DFT results

## amorphous ternary oxide containing indium and zinc in a mole ratio of 1 to 3, Zn atom (bonded to 4 O; 3.74 Å from the defect) at interstitial H (charge -1; as H on metal; nearest metals Zn at 1.6 Å, In at 1.9 Å, Zn at 2.7 Å, Zn at 3.0 Å and Zn at 3.1 Å)
r2SCAN results
remark: not checked against measurements; a learned potential made the glass; usually not the lowest form at this charge; without the cell's charged background, about 0.2 eV higher per unit of positive charge; with the core hole its sign may differ
Zn 1s binding energy shift in the initial-state approximation, relative to the Zn mean in the pristine film: -0.07 eV
initial-state contribution to the Zn 1s binding energy shift, referenced to the same atom with no defect present: -0.10 eV

## amorphous ternary oxide containing indium and zinc in a mole ratio of 1 to 5, Zn atom (bonded to 4 O; 2.42 Å from the defect) at interstitial H (charge +1; as a hydroxyl; nearest metals Zn at 2.4 Å, Zn at 2.4 Å, Zn at 2.6 Å, Zn at 2.6 Å and In at 2.7 Å)
r2SCAN results
remark: not checked against measurements; a learned potential made the glass; without the cell's charged background, about 0.2 eV higher per unit of positive charge; with the core hole its sign may differ
Zn 1s binding energy shift in the initial-state approximation, relative to the Zn mean in the pristine film: 0.30 eV
initial-state contribution to the Zn 1s binding energy shift, referenced to the same atom with no defect present: 0.18 eV

## amorphous Ga-Zn oxide (Ga:Zn = 1:2), Zn atom (bonded to 4 O; 3.45 Å from the defect) at interstitial H (charge +1; as a hydroxyl; nearest metals Ga at 2.5 Å, Zn at 2.6 Å, Zn at 2.7 Å, Ga at 2.8 Å and Zn at 3.0 Å)
r2SCAN results
remark: not checked against measurements; a learned potential made the glass; includes a lasting rearrangement of the glass; without the cell's charged background, about 0.2 eV higher per unit of positive charge; with the core hole its sign may differ
Zn 1s binding energy shift in the initial-state approximation, relative to the Zn mean in the pristine film: 0.00 eV
initial-state contribution to the Zn 1s binding energy shift, referenced to the same atom with no defect present: 0.03 eV